Crystal, Symmetry, Case, Method, Result
Hf3Mo2C2N3, R3m, at 7.5 GPa, PBEsol, density of states N(E) averaged over approximately EF ± 0.2 eV 0.452 states/eV per atom
orthorhombic In4N2PSb, "Amm2, orthorhombic", -, WC, density of states N(E) averaged over approximately EF ± 0.2 eV 0.178 states/eV per atom
orthorhombic lead silicide PbSi3, "Pmmn, orthorhombic", -, PBEsol, density of states N(E) averaged over approximately EF ± 0.2 eV 0.056 states/eV per atom
eta-Sn4Au, "Ccce, orthorhombic", under +6.75% shear between [100] and [010], PBEsol, density of states N(E) averaged over approximately EF ± 0.2 eV 0.430 states/eV per atom; shearing stress 0.631 GPa
AuAg, P4/nmm, -, HSE06, density of states N(E) averaged over approximately EF ± 0.2 eV 0.242 states/eV per atom
Ta3CoPd2Ge3, Amm2, -, WC, density of states N(E) averaged over approximately EF ± 0.2 eV 0.736 states/eV per atom
tetragonal intermetallic La2Pd3CuIn4, "P-4m2, tetragonal", -, vdW-DF-cx, density of states N(E) averaged over approximately EF ± 0.2 eV 0.693 states/eV per atom
cubic intermetallic TaNbWMo, "F-43m, cubic", uniaxial [001] strain of +2.25%, LDA, density of states N(E) averaged over approximately EF ± 0.2 eV 0.575 states/eV per atom; average vF 8.103 10⁵ m/s; strain energy Es 6.988 meV per atom; longitudinal stress in uniaxial tension (+) or compression (−) 6.487 GPa